Simulation summary

Formula, Space group, Case, Functional, Remark, Result
manganese monogermanide (MnGe), "P2_13, #198", -, r2SCAN+rVV10, doubtful, average DOS within approximately ±0.2 eV of the Fermi level 0.461 states/eV per atom; degree of spin polarisation around EF -13.30 %
MoNb, "Cmmm, #65", (100) plane strained biaxially by -1.5%, SCAN, -, average DOS within approximately ±0.2 eV of the Fermi level 0.594 states/eV per atom; average electron speed at the Fermi level 7.964 10⁵ m/s; strain energy Es 10.16 meV atom⁻¹; avg. in-plane stress (+ = tension) -6.588 GPa
SnCuO2, "P4mm, #99", -, LDA+U, -, average DOS within approximately ±0.2 eV of the Fermi level 0.434 states/eV per atom; average electron speed at the Fermi level 3.234 10⁵ m/s
TaSnSe4, -, "sheet, +1% biaxial strain in its plane", DFT (PBE), -, average DOS within approximately ±0.2 eV of the Fermi level 0.452 states/eV per atom; strain energy Es 1.705 meV atom⁻¹; mean in-plane stress (σxx + σyy)/2 (negative in compression) 0.619 N/m
InBSb2, "R3m, #160", 1 GPa, r2SCAN meta-GGA, -, average DOS within approximately ±0.2 eV of the Fermi level 0.151 states/eV per atom; average electron speed at the Fermi level 4.354 10⁵ m/s
NbZrBa2O6, "P4/mmm, #123", -, vdW-DF-C09, -, average DOS within approximately ±0.2 eV of the Fermi level 0.217 states/eV per atom
Mo6TaTi, "P4/mmm, #123", -, SCAN, -, average DOS within approximately ±0.2 eV of the Fermi level 0.546 states/eV per atom
MoTi2N3, "Immm, #71", 12 GPa, r2SCAN meta-GGA, -, average DOS within approximately ±0.2 eV of the Fermi level 0.406 states/eV per atom
Al4NiPt3, "R3, #146", "+1% equibiaxial strain in (0001), other strain components zero", r2SCAN meta-GGA, -, average DOS within approximately ±0.2 eV of the Fermi level 0.187 states/eV per atom; strain energy Es 3.882 meV atom⁻¹; avg. in-plane stress (+ = tension) 4.289 GPa
AgYLiP2, "Pmmm, #47", -, DFT (PBEsol), -, average DOS within approximately ±0.2 eV of the Fermi level 0.380 states/eV per atom
NbCu, P4/mmm, -, DFT (PBEsol), -, average DOS within approximately ±0.2 eV of the Fermi level 0.836 states/eV per atom; average electron speed at the Fermi level 5.438 10⁵ m/s; polycrystalline shear modulus in the Voigt-Reuss-Hill approximation 58.24 GPa; polycrystalline Young's modulus (Hill) 157.9 GPa; elastic constant C11 263.1 GPa; elastic constant C12 142.3 GPa
AlCoRuTa, "P4mm, #99", -, DFT (PBEsol), -, average DOS within approximately ±0.2 eV of the Fermi level 0.564 states/eV per atom; average electron speed at the Fermi level 2.939 10⁵ m/s; polycrystalline shear modulus in the Voigt-Reuss-Hill approximation 95.51 GPa; polycrystalline Young's modulus (Hill) 251.0 GPa; elastic constant C11 328.3 GPa; elastic constant C12 188.5 GPa
ZrHf2Se3Te3, "P3m1, #156", (0001) plane strained biaxially by -0.5%, r2SCAN+rVV10, -, average DOS within approximately ±0.2 eV of the Fermi level 0.181 states/eV per atom
Ti2AgCu, P4mm, -, DFT-LDA, -, average DOS within approximately ±0.2 eV of the Fermi level 0.558 states/eV per atom; average electron speed at the Fermi level 3.948 10⁵ m/s
Ni2V, "I4/mmm, #139", -, DFT-LDA, -, average DOS within approximately ±0.2 eV of the Fermi level 0.800 states/eV per atom; average electron speed at the Fermi level 2.267 10⁵ m/s
RhO2, P42/mnm, "+2.25% uniaxial strain along [110], other dimensions held", DFT (PBEsol), -, average DOS within approximately ±0.2 eV of the Fermi level 0.619 states/eV per atom; strain energy Es 7.028 meV atom⁻¹; uniaxial stress σ (positive in tension) 9.965 GPa